DFT results

Q: What does r2SCAN+rVV10 give for a Be-for-Pb substitution in B1 lead(II) sulfide?
A: The nearest-neighbour Be–S distance, charge state 0 is 2.04 Å and the Δr(Be) from the lattice site, q = 0 is 1.24 Å.